With r2SCAN, we obtain for NbLiSO (C2/m, #12) (remark: doubtful: the cell and its end members may not have kept one structure) an excess enthalpy over a mechanical mixture of P63/mmc LiNbO2 and P63/mmc LiNbS2 of 155.4 meV per atom.